{"compound": "YbYInH2", "space_group": "I4mm", "method": "r2SCAN", "mass density [g/cm³]": 7.14, "decomposition energy ΔE_d (compound minus competing phases) [meV per atom]": -19, "cohesive energy [eV atom⁻¹]": 3.39, "total DOS at the Fermi energy [per eV per atom]": 0.59}
{"compound": "TeO2", "space_group": "P2_12_12_1", "method": "r2SCAN+rVV10", "mass density [g/cm³]": 6.08, "decomposition energy ΔE_d (compound minus competing phases) [meV per atom]": -65, "cohesive energy [eV atom⁻¹]": 3.85, "measured": "TeO2 (P41212): cohesive energy 3.57 eV per atom (heats of formation); TeO2 (paratellurite, P41212): density 6 g/cm³ (293 K)"}
{"compound": "Li2RhIn", "space_group": "F-43m", "method": "r2SCAN", "mass density [g/cm³]": 6.25, "decomposition energy ΔE_d (compound minus competing phases) [meV per atom]": -28, "cohesive energy [eV atom⁻¹]": 3.15, "total DOS at the Fermi energy [per eV per atom]": 0.34}
{"compound": "HfO2", "space_group": "Pnma", "method": "r2SCAN", "mass density [g/cm³]": 10.47, "decomposition energy ΔE_d (compound minus competing phases) [meV per atom]": 37, "cohesive energy [eV atom⁻¹]": 7.78, "measured": "HfO2 (phase not stated): density 10.2 g/cm³, cohesive energy 7.815 eV per atom (heats of formation)"}
{"compound": "TlBa3N3", "space_group": "P63/m", "method": "r2SCAN", "mass density [g/cm³]": 6.41, "decomposition energy ΔE_d (compound minus competing phases) [meV per atom]": 292, "cohesive energy [eV atom⁻¹]": 3.55}
{"compound": "delta-TaN", "space_group": "Fm-3m", "method": "r2SCAN+rVV10", "mass density [g/cm³]": 15.34, "decomposition energy ΔE_d (compound minus competing phases) [meV per atom]": 384, "cohesive energy [eV atom⁻¹]": 7.61, "total DOS at the Fermi energy [per eV per atom]": 0.36, "measured": "density 15.6 g/cm³ (δ, fcc); TaN (hexagonal, P-62m): cohesive energy 7.8 eV per atom (atomization enthalpy at 298 K, thermochemical cycle)"}
{"compound": "AlSb", "space_group": "F-43m", "method": "r2SCAN", "mass density [g/cm³]": 4.19, "decomposition energy ΔE_d (compound minus competing phases) [meV per atom]": -270, "cohesive energy [eV atom⁻¹]": 3.34, "measured": "density 4.218 g/cm³ (298 K), cohesive energy 694 kJ/mol (zincblende, 298 K, atomization enthalpy from thermochemical data)"}
{"compound": "BaSnS2", "space_group": "R-3m", "method": "r2SCAN+rVV10", "mass density [g/cm³]": 4.65, "decomposition energy ΔE_d (compound minus competing phases) [meV per atom]": 152, "cohesive energy [eV atom⁻¹]": 4.34, "measured": "BaSnS2 (monoclinic, P21/c): density 4.65 g/cm³ (calculated from X-ray cell)"}
{"compound": "SeOCl2", "space_group": "Pmn21", "method": "r2SCAN", "mass density [g/cm³]": 2.59, "cohesive energy [eV atom⁻¹]": 2.53}
{"compound": "TlCdF3 fluoroperovskite", "space_group": "Pm-3m", "method": "r2SCAN", "mass density [g/cm³]": 7.24, "decomposition energy ΔE_d (compound minus competing phases) [meV per atom]": -2, "measured": "density 7.309 g/cm³ (perovskite (cubic), 298 K, X-ray)"}
{"compound": "NaLaRhH6", "space_group": "P4_2/mmc", "method": "r2SCAN+rVV10", "mass density [g/cm³]": 4.70, "decomposition energy ΔE_d (compound minus competing phases) [meV per atom]": 8, "cohesive energy [eV atom⁻¹]": 3.34, "total DOS at the Fermi energy [per eV per atom]": 0.04}
{"compound": "NH4AgCl4", "space_group": "P-4", "method": "r2SCAN+rVV10", "mass density [g/cm³]": 2.45, "cohesive energy [eV atom⁻¹]": 2.83}